{"compound": "BaCaPd2Zn2", "space_group": "P-3m1", "method": "DFT-r2SCAN", "G [GPa]": 19.4, "Young's modulus (Y) [GPa]": 51.9, "Poisson ratio": 0.34, "ρ [g/cc]": 6.12, "bulk modulus under hydrostatic loading [GPa]": 49.3, "Ranganathan–Ostoja-Starzewski anisotropy index": 0.66}
{"compound": "Ir1 Pd3 Pt4", "space_group": "I4/mmm", "method": "DFT-r2SCAN", "G [GPa]": 76.5, "Young's modulus (Y) [GPa]": 208, "Poisson ratio": 0.36, "ρ [g/cc]": 17.9, "bulk modulus under hydrostatic loading [GPa]": 248, "Ranganathan–Ostoja-Starzewski anisotropy index": 0.44}
{"compound": "La3AgGeS7", "space_group": "P63", "experimental value": "density 4.966 g/cm³ (hexagonal, X-ray density)", "method": "DFT-r2SCAN", "G [GPa]": 33.3, "Young's modulus (Y) [GPa]": 85.3, "Poisson ratio": 0.28, "ρ [g/cc]": 4.86, "bulk modulus under hydrostatic loading [GPa]": 64.9, "Ranganathan–Ostoja-Starzewski anisotropy index": 0.04}
{"compound": "Ba2 Cu1 Ga1 S4", "space_group": "P2_1/m", "method": "DFT-r2SCAN", "G [GPa]": 28.8, "Young's modulus (Y) [GPa]": 73.7, "Poisson ratio": 0.28, "ρ [g/cc]": 4.57, "bulk modulus under hydrostatic loading [GPa]": 54.4, "Ranganathan–Ostoja-Starzewski anisotropy index": 0.61}
{"compound": "Bi2 Ca1 Zr1", "space_group": "R-3m", "method": "r2SCAN+rVV10", "G [GPa]": 30.6, "Young's modulus (Y) [GPa]": 77.4, "Poisson ratio": 0.27, "ρ [g/cc]": 7.71, "bulk modulus under hydrostatic loading [GPa]": 55.3, "Ranganathan–Ostoja-Starzewski anisotropy index": 1.8}
{"compound": "Fe2(SeO4)3", "space_group": "P21/c", "method": "r2SCAN+U", "G [GPa]": 35.4, "Young's modulus (Y) [GPa]": 86.6, "Poisson ratio": 0.22, "ρ [g/cc]": 3.90, "bulk modulus under hydrostatic loading [GPa]": 49.1, "Ranganathan–Ostoja-Starzewski anisotropy index": 0.38}
{"compound": "Ca8AuZn2", "space_group": "C2/m", "method": "DFT-r2SCAN", "G [GPa]": 11.7, "Young's modulus (Y) [GPa]": 30.4, "Poisson ratio": 0.30, "ρ [g/cc]": 3.11, "bulk modulus under hydrostatic loading [GPa]": 25.3, "Ranganathan–Ostoja-Starzewski anisotropy index": 0.53}
{"compound": "Ca2 La1 Mg1", "space_group": "I4/mmm", "method": "DFT-r2SCAN", "G [GPa]": 16.1, "Young's modulus (Y) [GPa]": 39.4, "Poisson ratio": 0.23, "ρ [g/cc]": 2.73, "bulk modulus under hydrostatic loading [GPa]": 23.9, "Ranganathan–Ostoja-Starzewski anisotropy index": 1.2}